We ran PBEsol on a V adatom on Pd(111) (remark: functionals disagree on its spin) and found that its nearest Pd neighbor distance at the minimum-energy binding site is 2.19 Å, its adsorption height at the most stable site, measured from the clean surface's topmost atom is 1.35 Å, its Bader charge q in the most favorable site is 1.04 e, its abs(μ_spin) on the adatom (Hirshfeld, lowest site) is 0.00 Bohr magnetons and its energy cost of moving from the fcc to the hcp hollow is -0.021 eV.